First-principles data

DFT (r2SCAN) run on amorphous In-Ga oxide (In:Ga = 1:5), Ga atom (bonded to 4 O at 1.80 to 1.87 Å), defect-free, quenched sample 3 (remark: such values missed their lab check; a learned potential made the glass) finished: ⁷¹Ga C_Q = -23.0 MHz, electric-field-gradient (EFG) asymmetry η = 0.74